DFT results

MgCuAgGeO4 in I-4 was studied in SevenNet-0 (machine-learned potential), where its mean atomic volume equals 13.2 Å³ per atom. Ca2Ag3Au5P4 in Pm was studied in DFT (r2SCAN), where its density ρ equals 9.454 g/cm3, its mean NN distance equals 2.524 Å, its unit-cell edge length a equals 7.818 Å, its lattice parameter b equals 4.119 Å, its c-axis lattice parameter equals 8.250 Å and its lattice parameter β (conventional cell) equals 90.15 degrees. Within DFT (r2SCAN), In3Ga3Al4P6Sb4 in Cm is found to have an average distance d_avg from In to the 4 nearest atoms of 2.631 Å and an average distance d_avg from Ga to the 4 nearest atoms of 2.486 Å. Within DFT-PBEsol, the (100) surface of CaCoPdGe2 in I-4m2 (6.1 Å film) (remark: doubtful) is found to have a maximum atom-resolved spin moment of 0.254 Bohr magnetons. Within MACE-MPA-0 (machine-learned potential), a neutral Cu vacancy defect in Cu2ZnGaTe4 in I-42m (32-atom cell, chemical potentials of the pure elements) is found to have a formation energy of 0.98 eV. A nanosheet of TaOI2 in C2/m (2-layer-thick film) was studied in rVV10, where its electron band mass equals 0.71 m_0. YCuO3(100) surface in Pnma (film thickness 9.3 Å) was studied in HSE12, where its E_vac − E_CBM equals 4.91 eV. InCoTiS3 in P21/m was studied in optPBE-vdW, where its N(E) within ~0.4 eV of E_F equals 0.470 states/eV per atom, its spin polarisation near the Fermi level equals -12.47 % and its maximum atom-resolved spin moment equals 1.099 Bohr magnetons. Within DFT (r2SCAN), Na on the Nb site in NbW2 in Fd-3m (1 in every 8 substituted) is found to have a N(E) within ~0.4 eV of E_F of 0.634 states/eV per atom. The (100) surface of VPt7 in I4/mmm (5.8 Å film) was studied in MEAM (force field), where its surface energy σ equals 2.43 J/m2. Within DFT-PBEsol, Ba2CuO4(001) surface in I4/mmm (film thickness 19.1 Å) is found to have a N(E) within ~0.2 eV of E_F of 0.644 states/eV per atom. Within vdW-DF2, Ti2WCo in Cmmm is found to have a N(E) within ~0.4 eV of E_F of 0.979 states/eV per atom, a spin polarisation near the Fermi level of 0.49 %, a Voigt–Reuss–Hill shear modulus of 55.16 GPa, a modulus of elasticity (Hill average) of 148.1 GPa, a maximum atom-resolved spin moment of 0.491 Bohr magnetons and a Poisson's ratio (Voigt–Reuss–Hill average) of 0.343. Within hybrid DFT (HSE06), neutral La on the In site in LaAg3In2 in P63/mmc (36 atoms/cell) is found to have a N(E) within ~0.4 eV of E_F of 0.328 states/eV per atom. Y6SbP2S3 in P-1 was studied in r²SCAN+D3(BJ), where its N(E) within ~0.4 eV of E_F equals 0.302 states/eV per atom. Vanadium on the Te site in PbGeTeO6 in P312 (1 in every 6 substituted) was studied in hybrid DFT (HSE06) (remark: doubtful: it includes the strain energy of another functional's geometry), where its energy of substitution equals -2.15 eV. In on the Te site in KTeOF3 in P21 (with 25% indium) was studied in DFT (r2SCAN), where its total spin moment per cell equals 1 Bohr magnetons and its maximum atom-resolved spin moment equals 0.757 Bohr magnetons. CuGe2As3(010) surface in Cc (film thickness 5.9 Å) was studied in DFT (r2SCAN), where its surface energy σ equals 0.75 J/m2. Within DFT-PBEsol, a neutral Se vacancy defect (next to 1 Y) in CaYSe2F in P4/nmm (30 atoms/cell) is found to have a N(E) within ~0.4 eV of E_F of 0.168 states/eV per atom. Within DFT (r2SCAN), OsRuP4(110) surface in P2/m (film thickness 7.5 Å) is found to have a vacuum work function of 5.03 eV. Within DFT (r2SCAN), RbAuTe(11-20) surface in P63/mmc (film thickness 4.7 Å) is found to have a surface energy σ of 0.16 J/m2. A film with its surfaces parallel to the (101) planes of WGe2 (thickness ~12 Å, Al replacing the outermost Ge atoms) was studied in hybrid DFT (HSE06), where its vacuum work function equals 4.44 eV. Within DFT-PBEsol, TiCuAl2 in R-3m is found to have a calculated band-gap energy of 0.00 eV. Within DFT (LDA), VZnGa2 in I-4m2 (remark: doubtful: it includes the strain energy of another functional's geometry) is found to have an enthalpy of formation of -0.17 eV per atom. Within HISS, Au on the Cu site in Mg5CuO6 in C2/m (1 in every 4 substituted) is found to have a calculated gap between the highest occupied and lowest unoccupied levels of 3.296 eV and a maximum atom-resolved spin moment of 0.789 Bohr magnetons. Zn substituting for Al (site 2 of 2) in InGaAlSb3 in Pm (1 in 4) was studied in DFT-PBEsol, where its energy of substitution equals 0.37 eV. Y2BiSbO8(010) surface in Cmmm (film thickness 10.8 Å) was studied in DFT-PBEsol, where its surface energy σ equals 0.68 J/m2. Within DFT-PBEsol, Zr2C(11-20) surface in R-3m (film thickness 8.3 Å) is found to have a N(E) within ~0.2 eV of E_F of 0.862 states/eV per atom. Nb2Mo2O9N in Imma (two solute atoms far from each other) was studied in DFT-PBEsol, where its N(E) within ~0.4 eV of E_F equals 0.186 states/eV per atom and its defect pairing energy (negative when pairing is favourable) equals -0.136 eV. Within DFT (LDA), neutral interstitial La in CaLa3In12 in P4/mmm (32 atoms/cell) (remark: doubtful: a label or description may not fit the structure that was computed) is found to have a N(E) within ~0.4 eV of E_F of 0.501 states/eV per atom. Within DFT-PBEsol, Y2Co2Ga in C2/c is found to have a N(E) within ~0.4 eV of E_F of 0.842 states/eV per atom, a spin polarisation near the Fermi level of -4.49 %, a Voigt–Reuss–Hill shear modulus of 39.25 GPa, a modulus of elasticity (Hill average) of 104.2 GPa, a maximum atom-resolved spin moment of 0.200 Bohr magnetons and a Poisson's ratio (Voigt–Reuss–Hill average) of 0.327. Si on the Ga site (4-fold site) in Ba2Au4ZnGa3 in C222 (1 in every 9 substituted) was studied in DFT (r2SCAN), where its energy of substitution equals 0.22 eV. The (11-20) surface of SnHgS2 in P-3m1 (3.6 Å film) was studied in DFT (r2SCAN), where its E_vac − E_CBM equals 3.67 eV.